compound	symmetry	case	functional	remark	result
C2H8MgN2O4S2	P2_1/c, no. 14	P = 8 GPa	r2SCAN+D3(BJ)	doubtful	hole eff. mass (directional harmonic avg.) 3.369 mₑ
Ba4PbO5	I4	-	r²SCAN	doubtful	hole eff. mass (directional harmonic avg.) 1.404 mₑ
C12H12S4	C2/m	at 4.5 GPa	rVV10	-	hole eff. mass (directional harmonic avg.) 2.725 mₑ
Zn6CdSe7	R3m, no. 160	(0001) in-plane biaxial strain of +1.5%	PBEsol	-	hole eff. mass (directional harmonic avg.) 0.322 mₑ; strain energy per atom 3.791 meV/atom; average in-plane stress (tensile positive) 1.720 GPa